Simulation summary

| compound | symmetry | system | functional | remark | isotropic ¹⁹F hyperfine coupling constant [MHz] | anisotropic ¹⁹F hyperfine constant b (A∥ = a + 2b) [MHz] |
|---|---|---|---|---|---|---|
| rutile titania | P4₂/mnm | aluminum-fluorine pair (Al_{Ti}–F_{O}), charge -1, spin 1/2, about C1 symmetry, nucleus: F with 1 Al at 1.91 Å and 2 Ti at 2.18 to 2.20 Å, part of the defect, 4.44 Å from the atom with the most spin | HSE06 hybrid DFT | in a test radical the isotropic part was over 25% off the all-electron value | -0.69 | 0.44 |
| hexagonal lanthanum(III) oxide | P3̄m1 | aluminum-fluorine pair (Al_{La}–F_{O}), charge 0, spin 1/2, on the O site with 6 La at a mean 2.73 Å, about C1 symmetry, nucleus: F with 5 La at 2.56 to 2.91 Å and 1 O at 2.94 Å, part of the defect, 2.72 Å from the atom with the most spin | HSE06 hybrid DFT | the cell is far too small for this state; in a test radical the isotropic part was over 25% off the all-electron value | 5.59 | 0.39 |
| MgO | Fm-3m | F on O's site next to Ti on Mg's site, charge +1, spin 1, about C4v symmetry, nucleus: F with 5 Mg at 2.10 to 2.22 Å and 1 Ti at 2.24 Å, part of the defect, 2.24 Å from the atom with the most spin | HSE06 hybrid DFT | in a test radical the isotropic part was over 25% off the all-electron value | 2.71 | -9.48 |
| HfSiO4 | I41/amd | F on O's site next to Y on Hf's site, charge -1, spin 1/2, about Cs symmetry, nucleus: F with 1 Si at 1.95 Å, 1 Hf at 2.34 Å and 1 Y at 2.34 Å, part of the defect, 1.95 Å from the atom with the most spin | PBEsol on HSE06 geometries | this charge is never the stable one; in a test radical the isotropic part was over 25% off the all-electron value | -3.51 | 1.85 |
| wurtzite gallium(III) nitride | - | fluorine-iron pair (F_{N}–Fe_{Ga}), charge +2, spin 5/2, about Cs symmetry, nucleus: F with 1 Fe at 2.10 Å and 3 Ga at 2.21 to 2.31 Å, part of the defect, 2.1 Å from the atom with the most spin | PBEsol on HSE06 geometries | in a test radical the isotropic part was over 25% off the all-electron value | 64.4 | 16.1 |
| HfZrO4 | Pc | F on O's site next to Ti on Hf's site, polar orthorhombic phase, Hf and Zr in alternate (001) planes, charge 0, spin 1/2, on the O site with 2 Hf and 1 Zr at a mean 2.11 Å, about C1 symmetry, nucleus: F with 1 Ti at 2.15 Å, 1 Hf at 2.27 Å and 1 Zr at 2.29 Å, part of the defect, 2.15 Å from the atom with the most spin | HSE06 hybrid DFT | in a test radical the isotropic part was over 25% off the all-electron value | -3.75 | 10.7 |
| ferroelectric orthorhombic hafnium dioxide | - | fluorine-nitrogen pair (F_{O}–N_{O}), charge -1, spin 1/2, on the O site with 3 Hf at a mean 2.10 Å and the O site with 4 Hf at a mean 2.18 Å, about C1 symmetry, nucleus: F with 3 Hf at 2.15 to 2.31 Å, part of the defect, 2.15 Å from the atom with the most spin | PBEsol on HSE06 geometries | this charge is never the stable one; the electron may be partly the host's own; in a test radical the isotropic part was over 25% off the all-electron value | -2.21 | 4.78 |
| 4H-carborundum | P6₃mc | magnesium-fluorine pair (Mg_{Si}–Fᵢ), 4H polytype, charge 0, spin 1/2, on the quasi-cubic site of Si, about Cs symmetry, nucleus: F with 1 C at 1.44 Å and 1 Mg at 1.79 Å, part of the defect, 2.38 Å from the atom with the most spin | r2SCAN on HSE06 geometries | in a test radical the isotropic part was over 25% off the all-electron value | 191 | 28.5 |